First-principles data

orthorhombic CaCu₃Zn₂ (Cmmm, no. 65) (wavelength: 800, thickness: 10) was studied in PBEsol, for the best-conducting or the mean polarisation, where its lowest plasmon energy for the electric field along the most conductive direction or averaged over directions equals 11.81 eV. LiScAu2Sb2 (P-4m2) was studied in r2SCAN with spin-orbit coupling, where its E_inv (r2SCAN, negative for inverted bands) equals 0.36 eV. hexagonal scandium carbodiimide (P6₃/mcm, no. 193) was studied in DD-r2SCANH, where its DD-r2SCANH minimum direct gap minus fundamental gap equals 0.08 eV. Within r²SCAN, orthorhombic CuAl₂Ge₂As₅ (Imm2, no. 44) is found to have a formation energy of -0.26 eV/atom. orthorhombic scandium oxyiodide (Pmmn, no. 59) was studied in r²SCAN, where its conduction-band effective mass equals 1.48 m_e. TaCoSb (F-43m) was studied in PBEsol, quasi-harmonic to first order, where its orientationally averaged linear TEC α at room temperature (GGA-PBEsol) equals 9.4 10⁻⁶/K, its average αL (PBEsol, 300–1000 K) equals 10.0 10⁻⁶/K and its Grüneisen γ (PBEsol, 300 K) equals 2.13. Within r2SCAN+D4, orthorhombic Te₂SO₇ (Pmn2₁, no. 31) (remark: without LO-TO splitting) is found to have a highest optical phonon frequency at Γ of 1181 cm-1. Within HSE, orthorhombic KCuS (Pnma, no. 62) is found to have a formation energy of -0.88 eV/atom. Within the Wannier-Mott model (on r2SCAN's masses and permittivity), monoclinic ZrSiS₄ (C2/m, no. 12) is found to have an excitonic binding energy EB from the Mott–Wannier model of 0.153 eV and an effective Bohr radius of the Mott-Wannier exciton of 7.7 Å. trigonal Ce₂ZrO₆ (P3̄m1, no. 164) was studied in r2SCAN, of the electrons alone, at long wavelengths, where its RI equals 2.546 and its birefringence magnitude equals 0.042. Within HSE, orthorhombic SrCaZnBiAs (Cmc2₁, no. 36) is found to have a calculated bandgap energy of 0.54 eV. Within r²SCAN, rhombohedral Ba₇Ga₂(PO₄)₆ (R3, no. 146) is found to have a net magnetic moment μ of 0.00 μB per atom. Within r2SCAN+rVV10, hexagonal Cs₂MgGeBr₆ (P6₃mc, no. 186) is found to have a mean atomic volume of 32.9 A^3/atom. cubic Ni₅O₂(OH)₆ (Im3̄m, no. 229) was studied in r²SCAN, where its largest local moment equals 1.58 μB, its net magnetization equals 0.00 T and its FM stabilisation energy against the most favourable competing order equals -121 meV per magnetic atom. Within Boltzmann equation in PET-MAD, on a structure that the potential relaxed and DFT didn't, trigonal Ir₃SbS₆ (P3̄1m, no. 162) (temperature: 300) is found to have a relative weight of the Wigner coherence term in κ_lat at room temperature (BTE with an ML interatomic potential) of 14 %, a four-phonon scattering rate normalized to the total rate for heat-carrying phonons at room temperature (BTE with MLP force constants) of 12 % and a thermal-conductivity-weighted median phonon mean free path at room temperature from the BTE with a machine-learning interatomic potential of 7.0 nm. Within GGA-PBEsol, cubic ScNiIr₆ (Fm3̄m, no. 225) is found to have a formation energy of -0.22 eV/atom. tetragonal CsAgMoO₄ (I4̄, no. 82) was studied in HSE, where its calculated Eg^dir equals 4.03 eV. orthorhombic SrCaSi (Pnma, no. 62) was studied in r2SCAN+rVV10 with independent particles and r2SCAN+rVV10's gap, where its ε∞ (IPA) equals 13.21 and its polarization anisotropy of the absorption onset equals 0.76 eV. Sn2SeI2 (R-3m) was studied in r2SCAN+rVV10, where its net magnetic moment μ equals 0.00 μB per atom. SrPd2Al2 (P4/nmm) was studied in r²SCAN, where its formation energy equals -0.77 eV/atom. Within r²SCAN, orthorhombic SrPbF₅ (Cmcm, no. 63) is found to have a calculated density of 6.46 g cm⁻³ and an atomisation energy per atom of 4.44 eV/atom. rhombohedral LiZr₂N₂Br₂ (R3̄m, no. 166) was studied in r²SCAN, where its minimum ħω_p over polarizations equals 0.54 eV, its solar absorptance of a flat surface equals 68 %, its LSPR quality factor −ε′/ε″ (λ = 633 nm) equals 0.00, its R(633 nm) equals 11 % and its luminous transmittance in daylight (10 nm film) equals 83 %. Within HSE, cubic Tl₃InCl₄ (Im3̄m, no. 229) is found to have a calculated Eg^dir of 1.91 eV. tetragonal MgGa₂SiN₄ (I4̄2m, no. 121) was studied in r²SCAN, where its electron density-of-states effective mass equals 0.28 m_e, its smallest principal value of the conduction-band effective mass tensor equals 0.27 m_e, its electron effective mass in the heaviest direction equals 0.31 m_e, its splitting between the lowest and next conduction bands at the conduction band minimum equals 0.59 eV, its hole density-of-states effective mass equals 1.90 m_e and its effective hole mass mh* along the direction of smallest mass equals 0.84 m_e. rhombohedral AgSbP₂Se₆ (R3̄, no. 148) was studied in r²SCAN, where its calculated density equals 4.74 g cm⁻³, its energy relative to the most stable decomposition products equals -12 meV/atom and its atomisation energy per atom equals 2.93 eV/atom. rhombohedral Ca₂Pd₃Zn (R3̄m, no. 166) was studied in GGA-PBEsol, where its e-ph-limited resistivity at room temperature, minimised over current direction equals 6.64 μΩ-cm, its ratio of the resistivity along the least conductive direction to that along the most conductive equals 1.86, its ρph(77 K) from Ziman's resistivity formula equals 1.70 μΩ-cm, its relative temperature coefficient of the electron-phonon resistivity, d(ln ρ)/dT, at room temperature equals 0.35 % per K, its electron mean free time in the Drude model at room temperature equals 28.2 fs and its plasma frequency (PBEsol) equals 4.25 eV. Within r²SCAN, tetragonal Li₂ZnSiTe₄ (I4̄2m, no. 121) is found to have a formation energy of -0.61 eV/atom. Within a learned potential, quasi-harmonic to first order, on a structure that the potential relaxed and DFT didn't, rhombohedral La₂Hg₂Cd₁₂Zn₃ (R3̄m, no. 166) is found to have a MLIP-predicted CLTE at room temperature, averaged over the three axes of 21.3 10⁻⁶/K, an average Grüneisen parameter at room temperature from a machine-learning potential of 2.35, a thermal pressure coefficient αK_T at room temperature (MLIP) of 4.52 MPa/K, an a-axis CTE at room temperature (MLIP) of 22.4 10⁻⁶/K, a coefficient of thermal expansion in the b direction at room temperature calculated with a machine learning interatomic potential of 22.4 10⁻⁶/K and an axial thermal expansivity (1/c)(dc/dT) at room temperature from an ML potential of 18.9 10⁻⁶/K. B3 silver(I) bromide was studied in at 0 K, r2SCAN, where its maximum rij^S equals 4.17 pm/V, its maximum n³r (clamped) equals 33.1 pm/V and its maximum clamped electro-optic figure of merit n³r/ε (ε along the field) equals 5.20 pm/V. Within r²SCAN, orthorhombic Pd₃Pt₅ (Cmcm, no. 63) (no spin) is found to have a calculated bandgap energy of 0.00 eV. triclinic In₂Sn₁₇ (P1, no. 1) was studied in r²SCAN, where its net magnetic moment μ equals 0.00 μB per atom. Na5TaO5 (C2/c) was studied in r²SCAN, where its mean atomic volume equals 13.9 A^3/atom.